Computed values

We ran PBE0-D3(BJ)//ωB97X-D3(BJ) on the gas-phase DI process e⁻ + Fe(C2H4)(CO)4 → 2e⁻ + Fe(CO)4⁺ + C2H4 (remark: not checked against measurements; the double hybrid and the other functionals disagree; a ground state's spin is unsure) and found that its thermodynamic threshold (T = 0 K) is 8.44 eV. When the gas-phase electron-impact dissociative ionization ZrBr2 + e⁻ → Br⁺ + ZrBr + 2e⁻ is calculated with CCSD(T)//ωB97X-D3(BJ) (remark: not checked against measurements; a ground state's spin is unsure), the thermodynamic threshold (T = 0 K) is 16.45 eV. When electron attachment to an isolated B(NH2)3 molecule with dissociation into neutral B(NH2)2 and the NH2⁻ anion is calculated with ωB97M-V//ωB97X-D3(BJ) (remark: not checked against measurements), the thermodynamic threshold (T = 0 K) is 4.75 eV. When the gas-phase ion-pair formation e⁻ + SiH3(nBu) → SiH3⁻ + nBu⁺ (rearranged) + e⁻ is calculated with r2SCAN-D4//ωB97X-D3(BJ) (remark: not checked against measurements), the thermodynamic threshold (T = 0 K) is 9.10 eV. We ran PBE0-D3(BJ)//ωB97X-D3(BJ) on the gas-phase dissociative ionization e⁻ + Pt(CO)2(CNMe) → Pt(CO)2⁺ + CNMe + 2 e⁻ (CNMe: methyl isocyanide) (remark: not checked against measurements) and found that its thermodynamic threshold (T = 0 K) is 10.33 eV. We ran B2GP-PLYP-D3(BJ)//ωB97X-D3(BJ) on dissociative ionization of gas-phase RuCl2(CO)4 by electron impact to give RuCl(CO)4⁺ + Cl + 2e⁻ (remark: not checked against measurements) and found that its thermodynamic threshold (T = 0 K) is 10.73 eV. We ran PBE0-D3(BJ)//ωB97X-D3(BJ) on the dissociative attachment process e + GeF2Br2 → F⁻ + GeFBr2 in the gas phase (remark: not checked against measurements) and found that its thermodynamic threshold (T = 0 K) is 1.65 eV. When the gas-phase dissociative ionization e⁻ + InH2(OMe) → InH2⁺ + OCH3 + 2 e⁻ is calculated with PBE0-D3(BJ)//ωB97X-D3(BJ) (remark: not checked against measurements), the thermodynamic threshold (T = 0 K) is 9.83 eV. We ran r2SCAN-D4//ωB97X-D3(BJ) on the gas-phase ion-pair formation e⁻ + SnMe2Cl2 → SnMeCl2⁻ + CH3⁺ + e⁻ (remark: not checked against measurements) and found that its thermodynamic threshold (T = 0 K) is 9.75 eV. We ran ωB97M-V//ωB97X-D3(BJ) on the gas-phase ion-pair formation e⁻ + MoCp(allyl)(CO)2 → MoCp(allyl)(CO)⁻ + CO⁺ + e⁻ (remark: not checked against measurements) and found that its thermodynamic threshold (T = 0 K) is 14.87 eV. We ran PBE0-D3(BJ)//ωB97X-D3(BJ) on the gas-phase ion-pair formation e⁻ + GeMe3Et → GeMe2Et⁺ + CH3⁻ + e⁻ (remark: not checked against measurements) and found that its thermodynamic threshold (T = 0 K) is 9.59 eV. When electron attachment to an isolated SiH(OH)2 molecule with dissociation into neutral SiH(OH) and the OH⁻ anion is calculated with ωB97M-V//ωB97X-D3(BJ) (remark: not checked against measurements), the thermodynamic threshold (T = 0 K) is 2.09 eV.